According to rev-vdW-DF2, the reaction NH* + O* → OH* + N* on Co/Si-terminated CoSi2(110) (remark: not checked against measurements) has a reaction energy (each species adsorbed separately) of 1.45 eV.

At the r²SCAN+rVV10 level, monolayer Al<sub>2</sub>Te<sub>3</sub> in the α-In<sub>2</sub>Se<sub>3</sub> structure (uniform P reversal with clamped lattice, initial state with the 4-coordinated metal below and the 6-coordinated metal above, s the all-atom path length) (remark: not checked against measurements) shows a height of the middle anion above the metals' mean at s = 2.07 Å of 0.13 Å, a height of the middle anion above the metals' mean at s = 2.32 Å of 0.07 Å and a height of the middle anion above the metals' mean at s = 2.61 Å of 0.00 Å.

According to TASK, S-decorated O vacancy near the interface of amorphous HfO<sub>2</sub> on amorphous SiO<sub>2</sub> (at a depth of 1.2 Å in amorphous HfO<sub>2</sub> from interface 1) (remark: one site in one model; shallow levels aren't counted; the passivant doesn't stay bonded at the defect; the defect moves or rebonds away from this site; includes a wider rearrangement of the stack; a more oxidized form may be more stable) has a stable charge with the Fermi level at the VBM of amorphous HfO2 of 6 e and a stable charge with the Fermi level at the CBM of amorphous HfO2 of 0.00 e.

At the r²SCAN+rVV10 level, a wurtzite Al<sub>0.67</sub>Sc<sub>0.33</sub>N(0001) thin-film capacitor with its top and bottom Mo(110) electrodes shorted together (8 cation planes thick, ordered alloy with zigzag chains of the rarer cation, bcc Mo strained to fit the film, abrupt single-domain model, with Al in place of the metal of the electrode's first plane at its top interface, polarized toward the top interface, at the interface that the polarization points away from) (remark: not checked against measurements; an electrode reconstructed) shows an areal density of contacts from the film's N to the electrode's Mo of 19.3 per nm², a shortest length of contacts from the film's N to the electrode's Mo of 2.06 Å, a mean length of contacts from the film's N to the electrode's Mo of 2.33 Å, an areal density of contacts from the film's Al to the electrode's Mo of 13.3 per nm², a shortest length of contacts from the film's Al to the electrode's Mo of 2.66 Å and a mean length of contacts from the film's Al to the electrode's Mo of 2.92 Å.

According to RPBE on r²SCAN geometries, vacancy-assisted niobium migration in Mo<sub>3</sub>Si (space group Pm-3n, cubic) (substitutional on the Mo site, paired with V_Mo) (remark: not checked against measurements; activation energies built on it missed their lab check) has a migration barrier (along [100]) of 3.11 eV, a upper bound on the migration barrier (in all three dimensions) of 3.22 eV and a top of the highest hop in which the guest moves (above the lowest guest-vacancy pair) of 0.69 eV.

According to HSE06 on r²SCAN geometries, iridium interstitial in amorphous SrTiO<sub>3</sub> (in charge state -1, E<sub>F</sub> = (E<sub>VBM</sub> + E<sub>CBM</sub>)/2, averaged over the most favourable site per cell) (remark: not checked against measurements; a learned potential made the glass) has a solution energy (against a free Ir atom) of -2.54 eV.

At the PBEsol ΔSCF on r²SCAN geometries level, a defect pair of a substitutional sulfur impurity at the oxygen site and a substitutional aluminum impurity at the hafnium site (S<sub>O</sub>–Al<sub>Hf</sub>) in m-HfO<sub>2</sub> (charge -1, on the O site with 4 Hf at 2.14 to 2.25 Å, atom: Al with 4 O at 1.80 to 1.99 Å and 1 S at 2.24 Å, part of the defect) (remark: such values missed their lab check, which had only other elements) shows a core-level Al 2p binding-energy shift (relative to Al on Hf's site at charge -1) of -0.70 eV.

According to r2SCAN, P-doped ZnO (P63mc, 6.25% of Zn sites substituted, 2.6×10²¹ cm⁻³) (periodic array of neutral dopants, at the undoped r2SCAN lattice, site symmetry m) (remark: not checked against measurements) has a lattice strain along c if the cell were freed of -0.787 %, a lattice strain perpendicular to c if the cell were freed of 0.352 %, a linear lattice strain per dopant density of -0.10 Å³ and a computed change in the band gap from the dopants' lattice strain alone of 0.015 eV.

At the binary-encounter-Bethe (BEB) theory on G0W0 levels//ωB97X-D3(BJ) level, gaseous NbO(OH)3 (name: trihydroxooxoniobium) (remark: not checked against measurements) shows a peak total electron-impact ionization cross section of 12.1 Å² and an electron energy at the peak of the ionization cross section of 92 eV.

According to r2SCAN, the bound F–vacancy pair, with the vacancy on the Ti site, in Ti<sub>2</sub>AlN (space group P6<sub>3</sub>/mmc, hexagonal) (remark: not checked against measurements) has a log10 of the vacancies per host atom needed to trap half of the F (100 °C) of -14.0, a log10 of the vacancies per host atom needed to trap half of the F (400 °C) of -8.0 and a log10 of the vacancies per host atom needed to trap half of the F (800 °C) of -5.3.

At the r²SCAN+rVV10 level, a free-standing HfO<sub>2</sub> slab (parent phase: tetragonal P42/nmc, orientation: (101), cation layers: 6) (indexed on a 3.6 × 3.6 × 5.2 Å cell, 2 H<sub>2</sub>O adsorbed on each face, 2 La substituting for Hf and 1 O vacancy per 45 Å² cell, dopants in the central layers) (remark: not checked against measurements; the doped film is only metastable; sensitive to the arrangement of H) shows a mean change on doping in the bond vectors of cation layer 1 (counted from the face with the higher vacuum level before doping) of 0.13 Å, a mean change on doping in the bond vectors of cation layer 2 (counted from the face with the higher vacuum level before doping) of 0.34 Å, a mean change on doping in the bond vectors of cation layer 3 (counted from the face with the higher vacuum level before doping) of 0.57 Å, a mean change on doping in the bond vectors of cation layer 4 (counted from the face with the higher vacuum level before doping) of 0.34 Å, a mean change on doping in the bond vectors of cation layer 5 (counted from the face with the higher vacuum level before doping) of 0.14 Å and a mean change on doping in the bond vectors of cation layer 6 (counted from the face with the higher vacuum level before doping) of 0.04 Å.

At the PBEsol on HSE06 geometries level, a defect pair of a substitutional yttrium impurity at the aluminum site and a substitutional silicon impurity at the aluminum site (Y<sub>Al</sub>–Si<sub>Al</sub>) in AlN (charge 0, spin 1/2, about C1 symmetry, nucleus: Al with 4 N at 1.88 to 1.90 Å, 3.12 Å from the atom with the most spin) (remark: the isotropic part lacks core polarization) shows an isotropic ²⁷Al hyperfine coupling a of 64.3 MHz and an axial ²⁷Al hyperfine coupling b (A∥ = a + 2b) of 2.19 MHz.

At the PBEsol with a finer k-mesh on r²SCAN+rVV10 geometries level, a short-circuited metal-ferroelectric-metal capacitor with (001)-oriented Pca21 ZrO<sub>2</sub> and CoAl(110) electrodes (monodomain ferroelectric 8 cation layers thick, CsCl-phase CoAl strained to be commensurate with it, sharp interfaces, zero of polarization at cubic fluorite) (remark: the same calculation in r2SCAN+rVV10 missed its lab check; the electrode is strained by up to 6.5%; sensitive to spin; includes any change in the interface's bonding) shows a change in the electron barrier on polarization switching (pointing away from the electrode minus toward it) of -1.06 eV.

At the r2SCAN level, monoclinic P21/c ZrO<sub>2</sub> doped with 6.25% Ce on the cation sites (epitaxially strained to the (001) plane of the polar phase at +2% biaxial strain, in its own lowest-energy orientation, single Zr<sub>30</sub>Ce<sub>2</sub>O<sub>64</sub> SQS) (remark: not checked against measurements) shows an energy relative to the polar Pca21 film of -68.2 meV per formula unit.

According to DD-PBE0 on HSE06 geometries, a defect pair of a substitutional scandium impurity at the gallium site and a substitutional lithium impurity at the gallium site (Sc<sub>Ga</sub>–Li<sub>Ga</sub>) in GaN (charge -1, spin 1/2, about C1 symmetry, nucleus: Ga with 4 N at 1.94 to 1.95 Å, 3.51 Å from the atom with the most spin) (remark: the isotropic part lacks core polarization) has an isotropic ⁶⁹Ga hyperfine coupling a of -10.4 MHz and an axial ⁶⁹Ga hyperfine coupling b (A∥ = a + 2b) of 0.47 MHz.

At the r2SCAN level, an H atom (neighbours Ga at 1.54 Å (which has 3 O); nearest O at 2.32 and 2.71 Å) at interstitial H (charge -1; as H on metal; nearest metals Ga at 1.5 Å, Ga at 2.6 Å, Ga at 3.4 Å, Ga at 3.4 Å and Ga at 3.5 Å) in Ga<sub>2</sub>O<sub>3</sub> (amorphous) (remark: such values missed their lab check, which had only other elements; a learned potential made the glass; usually not the lowest form at this charge) shows a quadrupole coupling C_Q of ²H of 0.076 MHz and a field-gradient asymmetry η of 0.05.